Formula & Symmetry & Case & Method & Computed band gap [eV] \\
\hline
Cd$_{4}$ZnSSe$_{4}$(11$\bar{2}$0) slab & R3m, no. 160 & 6.3 Å film & r2SCAN meta-GGA & 1.99 \\
WCo2Al & P4/mmm & - & r2SCAN meta-GGA & 0.00 \\
Sr2Y2Au2Se3S3 & Pm & - & r2SCAN meta-GGA & 0.72 \\
SrSnS$_{2}$(0 1 0) slab & Cm, no. 8 & 8.8 Å film & GW (G0W0@PBE) & 1.91 \\